Computed values

| Formula | Space group | System | Functional | Result |
|---|---|---|---|---|
| indium nitride(11-20) surface | - | t_film = 5.3 Å | PBEsol | ionisation energy 5.3 eV |
| ordered AlIn0.5Ga0.5O3 | P-3m1, #164 | - | LDA | cell volume per atom 10 Å^3/atom |